Simulation summary

RPBE against the same mixture run on F6K4Pb in R-3c, compare: mixture finished: RPBE energy relative to the mixture of competing phases = 26 meV/atom
RPBE against the same mixture run on Ge7Rh3 in Im-3m, compare: mixture finished: RPBE energy relative to the mixture of competing phases = 24 meV/atom
RPBE against the same mixture run on LiMgPtSb in F-43m, compare: mixture finished: RPBE energy relative to the mixture of competing phases = 111 meV/atom
RPBE against the same mixture run on CLaO in C2/m, compare: mixture finished: RPBE energy relative to the mixture of competing phases = 20 meV/atom
RPBE against the same mixture run on Hf4NS in P63/mmc, compare: mixture finished: RPBE energy relative to the mixture of competing phases = 25 meV/atom
RPBE against the same mixture run on Ir2Si in Pnma, compare: mixture finished: RPBE energy relative to the mixture of competing phases = 54 meV/atom